When Zn₂PtO₄ (space group Imma) is calculated with r²SCAN shifted to the HSE06 gap, the n (E ∥ a, λ = 589 nm) is 2.23, the refractive index n_b at 589 nm is 2.37 and the refractive index along the c axis at 589 nm is 2.31.
When La₄Al₃O₁₀ (space group I4/mmm) is calculated with r2SCAN meta-GGA, the avg. Bader vol. (La) is 17.7 Å3, the avg. Bader vol. (Al) is 3.1 Å3 and the avg. Bader vol. (O) is 11.8 Å3.
When Hf₃ZnN (space group Cmcm) is calculated with r2SCAN meta-GGA, the B_0 is 162 GPa.
When Ba₆Au₃Zn (space group P2₁/m) is calculated with r2SCAN meta-GGA, the atomic volume is 42.2 Å3/atom.
We ran r²SCAN+rVV10 on C₁₀H₁₉N₂O₄P (space group P2₁) and found that its electron band mass is 27.00 m_e.
When Cs₂YbIBrCl₂ (space group I4mm) is calculated with r²SCAN+rVV10 shifted to the HSE06 gap, the static index of refraction (electronic only) is 1.70, the high-frequency dielectric constant is 2.89, the refractive index at a wavelength of 589 nm is 1.73, the birefringence in the long-wavelength limit is 0.006, the birefringence (λ = 589 nm) is 0.003 and the ν_d is 25.
We ran r²SCAN+U on PbCo2(AsO4)2 (space group R-3) and found that its m_n* parallel to the (001) plane is 0.62 m_e and its electron effective mass along c is 0.83 m_e.
When Ir₂Ga₁₃ (space group P1̄) is calculated with r2SCAN meta-GGA, the distance between the nearest iridium and gallium atoms is 2.46 Å and the shortest Ga–Ga distance is 2.53 Å.
We ran HSE06 hybrid DFT on C36H28CuN2O2 (space group P-1) and found that its computed minimum direct band gap is 2.84 eV.
When Ag2ZnIn (space group P4mm) is calculated with r2SCAN meta-GGA, the Ag 4d PDOS per atom integrated over occupied states is 9.8, the mean energy of the filled silver 4d states measured from the Fermi level is -5.19 eV, the Zn 3d PDOS per atom integrated over occupied states is 10, the mean energy of the filled zinc 3d states measured from the Fermi level is -7.68 eV, the In 5s PDOS per atom integrated over occupied states is 1.4 and the mean energy of the filled indium 5s states measured from the Fermi level is -5.51 eV.
When CuMgAuO4 (space group Imma) is calculated with r2SCAN meta-GGA (remark: elastically unstable), the stiffness coefficient c44 is 17.0 GPa, the stiffness coefficient c55 is -10.4 GPa and the stiffness coefficient c66 is 15.1 GPa.
We ran r2SCAN meta-GGA on MnCu₅In₂ (space group P4/mmm) and found that its atomic volume is 14.3 Å3/atom.
We ran r2SCAN meta-GGA on MgZnGa (space group Amm2) and found that its real permittivity ε′ at 633 nm is -11 and its imaginary part of the dielectric function at 633 nm is 25.
We ran r2SCAN meta-GGA on AlB2-type TaB₂ and found that its real permittivity ε′ at 633 nm is -15 and its imaginary part of the dielectric function at 633 nm is 17.
We ran r2SCAN meta-GGA on Gd₂MoO₃(SeO₃)₃ (space group P1̄) and found that its ΔE to next VB (same spin) is 0.02 eV.
When Na₃FeSiO₄(BO₃) (space group P2₁/m) is calculated with r²SCAN+U, the atomic volume is 11.6 Å3/atom.